DFT results

Q: What does r2SCAN ΔSCF on r2SCAN+rVV10 geometries give for a surface Mo atom (bonded to O and 10 Mo, and to Cl of the adsorbate; 1.0 Å below the adsorbate-free surface's top heavy atom; one of 2 alike) beside intact adsorbed HfCp2Cl2 on Mo(110) slab with a p(2×1) array of O adatoms in threefold-coordinated hollows (½ monolayer) (0.89 nm⁻² coverage) (remark: its lab check passed, but had no case like this)?
A: The core-level Mo 3d5/2 binding energy (from the Fermi level, calibrated to one measured line) is 228.09 eV, the core-level Mo 3d5/2 binding-energy shift (relative to the substrate's own line) is 0.19 eV, the initial-state part of the Mo 3d5/2 shift (relative to the substrate's own line) is 0.36 eV and the final-state (screening) part of the Mo 3d5/2 shift (relative to the substrate's own line) is -0.17 eV.

Q: What does r2SCAN ΔSCF on r2SCAN+rVV10 geometries give for a Mo atom (bonded to 6 F, and to O of the surface) of intact adsorbed MoF6 on (001) facet of monoclinic-phase HfO2, fluorinated to 7.6 bridging F per nm² (0.95 nm⁻² coverage) (remark: its lab check passed, but had no case like this; one of several forms of this termination; the surface is metastable, as it has a lower form; partly dissociated, with a bond stretched by over 18%; its calibration, in a metal, may not carry over; at best metastable, as a reacted form is lower; less sure, as electrons probably drifted into a level that the hole pulls down; functionals disagree widely; less sure for a transition metal in a compound)?
A: The core-level Mo 3d5/2 binding energy (from the vacuum level of the adsorbate-free surface, calibrated to one measured line) is 241.20 eV.

Q: What does PBEsol ΔSCF on r2SCAN+rVV10 geometries give for a Mo atom (in Cl4Mo; bonded to 4 Cl, and to 3 Ni of the surface) of the adsorbed product of the step MoCl5 → MoCl4* + Cl* on pristine nickel (111) substrate (1.20 nm⁻² coverage) (remark: its lab check passed, but had no case like this; its calibration, in a metal, may not carry over; the product may have lower forms; about the mean of a spin-split line; less sure for a transition metal in a compound)?
A: The core-level Mo 3d5/2 binding energy (from the Fermi level, calibrated to one measured line) is 228.04 eV.

Task: estimate the PBEsol ΔSCF on r2SCAN+rVV10 geometries result for a Mo atom (bonded to 6 F) of intact adsorbed MoF6 on pristine aluminum (111) substrate (0.91 nm⁻² coverage) (remark: its lab check passed, but had no case like this; its calibration, in a metal, may not carry over; at best metastable, as a reacted form is lower; about the mean of a spin-split line; less sure for a transition metal in a compound).
Answer: core-level Mo 3d5/2 binding energy (from the Fermi level, calibrated to one measured line) 229.34 eV